Crystal	Case	Method	Remark	Result
W (110), bare	reaction [C5H4N]* + MoO2Cl2 → Cl* + [C5H4N]MoO2Cl* at a full inhibitor layer of pyridine (bound by pyridine → C5H4N* + ½ H2; 4.7 per nm²), less one molecule per cell,, at a gas pressure of 10 Pa, in a 1.48 nm² simulation cell	transition-state theory on optB88-vdW//r2SCAN+rVV10	not checked against measurements; from a constrained structure, not a true saddle; the product can fall back, so it assumes a further step that takes 1 s; with estimated vibrations	base-10 logarithm of the per-site net rate in s⁻¹ at 250 °C, assuming no competing reactions -0.6; base-10 logarithm of the per-site net rate in s⁻¹ at 400 °C, assuming no competing reactions -0.6; base-10 logarithm of the per-site net rate in s⁻¹ at 550 °C, assuming no competing reactions -2.5
amorphous HfO2 with 6.7×10¹⁴ OH/cm²	reaction HfCl4 → HfCl3* + Cl* at a full inhibitor layer of benzenethiol (bound by PhSH + OH* → C6H5S* + H2O; 4.2 per nm²), at a gas pressure of 10 Pa, in a 1.19 nm² simulation cell	transition-state theory on HSE06-D3(BJ)//r2SCAN+rVV10	not checked against measurements; one patch of a glass that a learned potential made; the product can fall back, so it assumes a further step that takes 1 s; with estimated vibrations	base-10 logarithm of the per-site net rate in s⁻¹ at 150 °C, assuming no competing reactions -13.8; base-10 logarithm of the per-site net rate in s⁻¹ at 250 °C, assuming no competing reactions -13.7; base-10 logarithm of the per-site net rate in s⁻¹ at 350 °C, assuming no competing reactions -13.7
amorphous Si3N4 with 4.3 NH2 and 4.3 NH per nm²	reaction Mo(CO)6 → Mo(CO)5* + CO at a full inhibitor layer of acetic acid (bound by AcOH + NH2* → C2H3O2* + NH3; 4.3 per nm²), 1.16 nm² cell, gas at 10 Pa	transition-state theory on ωB97M-V//r2SCAN+rVV10	not checked against measurements; its edge-sharing tetrahedra may be unusually reactive; one patch of a glass that a learned potential made; the slab has a lower form; with estimated vibrations	base-10 logarithm of the per-site net rate in s⁻¹ at 150 °C, assuming no competing reactions -14.5; base-10 logarithm of the per-site net rate in s⁻¹ at 250 °C, assuming no competing reactions -11.8; base-10 logarithm of the per-site net rate in s⁻¹ at 350 °C, assuming no competing reactions -9.9
amorphous SiO2 with 4.1×10¹⁴ OH/cm²	reaction O-H* + MoO2Cl2 → O-MoO2Cl* + HCl at a full inhibitor layer of aniline (bound by aniline + OH* → C6H6N* + H2O; 3.4 per nm²), less one molecule per cell,, at a gas pressure of 10 Pa, in a 1.45 nm² simulation cell	transition-state theory on optB88-vdW//r2SCAN+rVV10	not checked against measurements; one patch of a glass that a learned potential made; the slab has a lower form; with estimated vibrations	base-10 logarithm of the per-site net rate in s⁻¹ at 250 °C, assuming no competing reactions -2.6; base-10 logarithm of the per-site net rate in s⁻¹ at 400 °C, assuming no competing reactions -2.1; base-10 logarithm of the per-site net rate in s⁻¹ at 550 °C, assuming no competing reactions -1.7
Mo (110), bare	reaction Mo(MeCp)(CO)2(NO) → O* + C8H7MoNO2* (Mo(MeCp)(CO)2(NO) = dicarbonyl(methylcyclopentadienyl)(nitrosyl)molybdenum) at a full inhibitor layer of bis(dimethylamino)dimethylsilane (bound by SiMe2(NMe2)2 → SiC6H17N2* + ½ H2; 2.0 per nm²), less one molecule per cell,, at a gas pressure of 10 Pa, in a 1.54 nm² simulation cell	transition-state theory on r2SCAN+rVV10	not checked against measurements; from a constrained structure, not a true saddle; with estimated vibrations	base-10 logarithm of the per-site net rate in s⁻¹ at 150 °C, assuming no competing reactions 4.2; base-10 logarithm of the per-site net rate in s⁻¹ at 250 °C, assuming no competing reactions 4.2; base-10 logarithm of the per-site net rate in s⁻¹ at 350 °C, assuming no competing reactions 4.1
Ru (0001), bare	reaction [C4H9S]* + Hf(OiPr)4 → OiPr* + [C4H9S]Hf(OiPr)3 (Hf(OiPr)4 = tetraisopropoxohafnium) at a full inhibitor layer of butanethiol (bound by BuSH → C4H9S* + ½ H2; 5.7 per nm²), at a gas pressure of 10 Pa, in a 1.57 nm² simulation cell	transition-state theory on rev-vdW-DF2//r2SCAN+rVV10	not checked against measurements; a structure isn't fully relaxed; a surface atom is drawn up, over an unknown barrier; an inhibitor lifts off the surface, over an unknown barrier; from a constrained structure, not a true saddle; the final products' energy is unknown; with estimated vibrations	base-10 logarithm of the per-site net rate in s⁻¹ at 150 °C, assuming no competing reactions -80.7; base-10 logarithm of the per-site net rate in s⁻¹ at 250 °C, assuming no competing reactions -66.2; base-10 logarithm of the per-site net rate in s⁻¹ at 350 °C, assuming no competing reactions -56.3
clean TiN (100) facet	reaction MoCl5 → MoCl4* + Cl* at a full inhibitor layer of trimethoxy(phenyl)silane (bound by SiPh(OMe)3 → SiC8H11O2* + CH3O*; 1.1 per nm²), at a gas pressure of 10 Pa, in a 1.78 nm² simulation cell	transition-state theory on optB88-vdW//r2SCAN+rVV10	not checked against measurements; its electronic state is in doubt; the product can fall back, so it assumes a further step that takes 1 s; with estimated vibrations	base-10 logarithm of the per-site net rate in s⁻¹ at 250 °C, assuming no competing reactions -3.4; base-10 logarithm of the per-site net rate in s⁻¹ at 400 °C, assuming no competing reactions -2.6; base-10 logarithm of the per-site net rate in s⁻¹ at 550 °C, assuming no competing reactions -2.0
amorphous WO3 with an OH density of 4.1 nm⁻², as a model of native W oxide	reaction OH* + aniline → NHPh* + H2O, at a gas pressure of 10 Pa, in a 1.46 nm² simulation cell	transition-state theory on HSE06-D3(BJ)//r2SCAN+rVV10	r2SCAN+rVV10 missed its lab check on sticking probabilities; an upper limit; from a constrained structure, not a true saddle; one patch of a glass that a learned potential made; with estimated vibrations	base-10 logarithm of the per-site net rate in s⁻¹ at 150 °C, assuming no competing reactions -8.8; base-10 logarithm of the per-site net rate in s⁻¹ at 250 °C, assuming no competing reactions -7.3; base-10 logarithm of the per-site net rate in s⁻¹ at 350 °C, assuming no competing reactions -6.2; base-10 logarithm of the per-site net rate in s⁻¹ at 450 °C, assuming no competing reactions -5.4
hydroxylated monoclinic ZrO2(-111), with 4.5 bridging OH per nm²	reaction O-H* + MoCp2H2 → O-MoH2(C5H5)* + CpH (MoCp2H2 = bis(cyclopentadienyl)dihydridomolybdenum), 1.33 nm² cell, gas at 10 Pa	transition-state theory on ωB97M-V//r2SCAN+rVV10	r2SCAN+rVV10 missed its lab check on sticking probabilities; includes a rearrangement of the surface; its electronic state is in doubt	base-10 logarithm of the per-site net rate in s⁻¹ at 150 °C, assuming no competing reactions -11.7; base-10 logarithm of the per-site net rate in s⁻¹ at 250 °C, assuming no competing reactions -9.6; base-10 logarithm of the per-site net rate in s⁻¹ at 350 °C, assuming no competing reactions -8.2; base-10 logarithm of the per-site net rate in s⁻¹ at 450 °C, assuming no competing reactions -7.1
model native oxide of Mo: a-MoO3, 4.1 OH nm⁻²	reaction [C2H3O2]* + HfCl4 → Cl* + [C2H3O2]HfCl3* at a full inhibitor layer of acetic acid (bound by AcOH + OH* → C2H3O2* + H2O; 4.1 per nm²), at a gas pressure of 10 Pa, in a 1.46 nm² simulation cell	transition-state theory on ωB97M-V//r2SCAN+rVV10	not checked against measurements; a lower path may exist; a structure isn't fully relaxed; a surface atom is drawn up, over an unknown barrier; from a constrained structure, not a true saddle; in the adsorbed product the ligand only bridges to the surface; one patch of a glass that a learned potential made; other bonds change too; the product can fall back, so it assumes a further step that takes 1 s; the reference layer relaxed to a lower form; with estimated vibrations	base-10 logarithm of the per-site net rate in s⁻¹ at 150 °C, assuming no competing reactions -3.6; base-10 logarithm of the per-site net rate in s⁻¹ at 250 °C, assuming no competing reactions -4.1; base-10 logarithm of the per-site net rate in s⁻¹ at 350 °C, assuming no competing reactions -5.7
amorphous Al2O3 with 7.2×10¹⁴ OH/cm²	reaction [C2H5O]* + Mo(CO)6 → [C2H5O]Mo(CO)5* + CO at a full inhibitor layer of ethanol (bound by EtOH + OH* → C2H5O* + H2O; 5.4 per nm²), at a gas pressure of 10 Pa, in a 1.11 nm² simulation cell	transition-state theory on rev-vdW-DF2//r2SCAN+rVV10	not checked against measurements; one patch of a glass that a learned potential made; the slab has a lower form; with estimated vibrations	base-10 logarithm of the per-site net rate in s⁻¹ at 150 °C, assuming no competing reactions -18.3; base-10 logarithm of the per-site net rate in s⁻¹ at 250 °C, assuming no competing reactions -14.9; base-10 logarithm of the per-site net rate in s⁻¹ at 350 °C, assuming no competing reactions -12.5
amorphous Ta2O5 with 4.7×10¹⁴ OH/cm²	reaction HfCp2Me2 → Hf(C5H5)2Me* + Me* (HfCp2Me2 = bis(cyclopentadienyl)dimethylhafnium), at a gas pressure of 10 Pa, in a 1.27 nm² simulation cell	transition-state theory on optB88-vdW//r2SCAN+rVV10	r2SCAN+rVV10 missed its lab check on sticking probabilities; one patch of a glass that a learned potential made; the product can fall back, so it assumes a further step that takes 1 s; the slab has a lower form; with estimated vibrations	base-10 logarithm of the per-site net rate in s⁻¹ at 150 °C, assuming no competing reactions 2.4; base-10 logarithm of the per-site net rate in s⁻¹ at 250 °C, assuming no competing reactions 0.3; base-10 logarithm of the per-site net rate in s⁻¹ at 350 °C, assuming no competing reactions -2.2; base-10 logarithm of the per-site net rate in s⁻¹ at 450 °C, assuming no competing reactions -4.0